Simulation summary

When a single Al adatom at an Mg-substituted A-type step of Al(111), with every second edge atom replaced by Mg is calculated with r2SCAN+rVV10 (remark: the adatom is metastable, as it's lower once it enters or rearranges the surface; the added element's arrangement is assumed), the distance to the nearest Al atom at the step's foot is 2.67 Å and the unsigned Hirshfeld atomic spin moment at the foot of the step is 0.00 μ_B.